First-principles data

TaRuRhPt [Pmmm] by r2SCAN -> CIELAB lightness L* 83, a* value -1, CIE b* 1, chroma C* 1